Computed values

Crystal  Space group  Case  Theory  Remark  Result
Au$_{2}$Cu  I4/mmm  Hg$_\text{Au}$, substitution level 1/18  r2SCAN+SOC  -  mean density of states in a window of roughly ±0.4 eV centred on E$_{F}$ 0.278 states/eV per atom
TiS$_{2}$  I4$_{1}$/amd  Te$_\text{Ti}$, substitution level 1/8  PBEsol  -  substitution energy 4.2 eV
Rh$_{6}$Al$_{2}$B  Fm$\bar{3}$m  -  PBEsol  -  bulk modulus 241 GPa
Hf2AgCu  P4mm  neutral Cu vacancy, 32-atom cell, from the pure elements  r2SCAN+SOC  doubtful: it includes the strain energy of another functional's geometry  ΔE$_{f}$ 1.1 eV
ScBiO$_{4}$  P2/c  -  r²SCAN  -  average electron effective mass 0.40 m_e
Mn$_{2}$Ag$_{2}$AlS$_{6}$  C2/m  -  HSE06  -  calculated bandgap 0.0 eV
γ-MoC  P$\bar{6}$m2  -  MS-PBEl  -  mean density of states in a window of roughly ±0.4 eV centred on E$_{F}$ 0.221 states/eV per atom
Nb$_{3}$V  Fm$\bar{3}$m  Va$_\text{Nb}^{0}$ (next to 8 Nb), 32 atoms/cell  r²SCAN  -  mean outward NN displacement Δr around the defect -0.201 Å; greatest distance moved by any host atom 0.201 Å